We ran r2SCAN+U on Ac₂MnPdO₆ (space group C2/m) and found that its ρ_calc is 9.03 g/cm^3 and its decomposition energy ΔEd (compound minus competing phases) is 38 meV per atom.
When Rb₂PtSbAs (space group Pnma) is calculated with r2SCAN meta-GGA, the ρ_calc is 5.11 g/cm^3, the decomposition energy ΔEd (compound minus competing phases) is 7 meV per atom and the E_coh is 3.12 eV per atom.
When Ni₂MnIrO₆ (space group R3) is calculated with r2SCAN meta-GGA, the ρ_calc is 7.83 g/cm^3, the decomposition energy ΔEd (compound minus competing phases) is 76 meV per atom, the E_coh is 4.99 eV per atom and the density of states at the Fermi level is 0.30 per eV per atom.
When majindeite (Mg₂Mo₃O₈) is calculated with r2SCAN+U, the ρ_calc is 5.41 g/cm^3.
We ran r2SCAN meta-GGA on NaBaFe2O6 (space group P4/mmm) and found that its ρ_calc is 5.46 g/cm^3, its decomposition energy ΔEd (compound minus competing phases) is 143 meV per atom, its E_coh is 4.69 eV per atom and its density of states at the Fermi level is 0.28 per eV per atom.
We ran r2SCAN+U on Sr9FeO10 (space group R-3m) and found that its ρ_calc is 5.11 g/cm^3 and its decomposition energy ΔEd (compound minus competing phases) is 56 meV per atom.
When RbTlSnSe₄ (space group I222) is calculated with r2SCAN meta-GGA, the ρ_calc is 4.80 g/cm^3, the decomposition energy ΔEd (compound minus competing phases) is 10 meV per atom and the E_coh is 2.97 eV per atom.
We ran r2SCAN meta-GGA on Sr2AlSbO6 (space group Fm-3m) and found that its ρ_calc is 5.94 g/cm^3, its decomposition energy ΔEd (compound minus competing phases) is -28 meV per atom and its E_coh is 5.46 eV per atom.
We ran r2SCAN meta-GGA on LiGaSn2 (space group I41/amd) and found that its ρ_calc is 5.17 g/cm^3, its E_coh is 2.88 eV per atom and its density of states at the Fermi level is 0.025 per eV per atom.
When K2NaVO4 (space group P21/m) is calculated with r2SCAN meta-GGA, the ρ_calc is 2.78 g/cm^3, the decomposition energy ΔEd (compound minus competing phases) is -12 meV per atom and the E_coh is 4.73 eV per atom.
We ran r2SCAN+rVV10 on CaCuGe₂O₆ (space group C2/c) and found that its ρ_calc is 4.87 g/cm^3, its decomposition energy ΔEd (compound minus competing phases) is 58 meV per atom and its E_coh is 5.14 eV per atom.
When CsPdPb (space group P4/nmm) is calculated with r2SCAN meta-GGA, the ρ_calc is 6.83 g/cm^3, the decomposition energy ΔEd (compound minus competing phases) is 24 meV per atom, the E_coh is 2.85 eV per atom and the density of states at the Fermi level is 0.24 per eV per atom.
We ran DFT (PBE) on Cs₂Mn₃Te₄ (space group Ibam) and found that its ρ_calc is 4.90 g/cm^3, its decomposition energy ΔEd (compound minus competing phases) is -73 meV per atom and its E_coh is 3.13 eV per atom.
When CsAuHfSe₂S (space group Cmcm) (spin-paired calculation) is calculated with r2SCAN meta-GGA, the ρ_calc is 7.18 g/cm^3 and the E_coh is 4.27 eV per atom.
When CsLuO₂ (space group P6₃/mmc) is calculated with r2SCAN meta-GGA, the ρ_calc is 7.99 g/cm^3, the decomposition energy ΔEd (compound minus competing phases) is -3 meV per atom and the E_coh is 5.54 eV per atom. Experiment gives CsLuO2 (phase not stated) a density of 7.8 g/cm³.
We ran DFT (PBEsol) on YNi4B (space group P6/mmm) and found that its ρ_calc is 7.73 g/cm^3 and its density of states at the Fermi level is 0.39 per eV per atom.
When Na₃Ni₃PtO₈ (space group R-3) is calculated with r2SCAN+U, the ρ_calc is 5.79 g/cm^3 and the decomposition energy ΔEd (compound minus competing phases) is 13 meV per atom.
We ran r2SCAN+rVV10 on AgHg₄O₄F (space group C2/c) and found that its ρ_calc is 10.54 g/cm^3, its decomposition energy ΔEd (compound minus competing phases) is 4 meV per atom and its E_coh is 2.44 eV per atom.
When ErRu₂In (space group Fm-3m) is calculated with r2SCAN meta-GGA, the ρ_calc is 11.49 g/cm^3, the decomposition energy ΔEd (compound minus competing phases) is 132 meV per atom and the density of states at the Fermi level is 1.16 per eV per atom.
When Eu₂CuGaSn₂ (space group P3m1) is calculated with r2SCAN+rVV10, the ρ_calc is 7.62 g/cm^3, the E_coh is 3.75 eV per atom and the density of states at the Fermi level is 0.28 per eV per atom.
We ran r2SCAN+U on Li2NiO3 (space group C2/m) (no spin) and found that its ρ_calc is 4.24 g/cm^3.
We ran r2SCAN+U on LiCoP3O9 (space group P212121) and found that its ρ_calc is 3.26 g/cm^3 and its decomposition energy ΔEd (compound minus competing phases) is -11 meV per atom.
We ran r2SCAN meta-GGA on phase II of Ag₃Co(CN)₆ and found that its ρ_calc is 3.37 g/cm^3, its decomposition energy ΔEd (compound minus competing phases) is 385 meV per atom and its E_coh is 5.11 eV per atom.
We ran r2SCAN meta-GGA on Fe7C3 (space group P63mc) and found that its ρ_calc is 7.77 g/cm^3, its decomposition energy ΔEd (compound minus competing phases) is 200 meV per atom, its E_coh is 5.35 eV per atom and its density of states at the Fermi level is 0.46 per eV per atom. When it is measured, the density is 7.61 g/cm³ (hexagonal, 300 K).